Calculated properties

compound & symmetry & case & method & result \\
\hline
TaCu3Zn2 & P4/mmm & - & DFT (r2SCAN) & DOS within ~0.4 eV of E$_F$ 0.401 states/eV per atom \\
Ta2Ru3VN6 & P-6m2 & - & DFT (PBEsol) & DOS within ~0.4 eV of E$_F$ 0.785 states/eV per atom \\
CuAu7Ag2 & C2 & - & BEEF-vdW & DOS within ~0.4 eV of E$_F$ 0.275 states/eV per atom; energy relative to the composition-weighted average of Au$_4$Ag and Cu$_4$Ag in their Immm forms -4.006 meV per atom \\
Pt$_{10}$RhIr & C2/m, No. 12 & +4.5% (001) biaxial strain, out-of-plane dimension fixed & hybrid DFT (HSE06) & DOS within ~0.4 eV of E$_F$ 1.216 states/eV per atom; strain energy 96.39 meV per atom; average in-plane stress (tensile positive) 20.27 GPa \\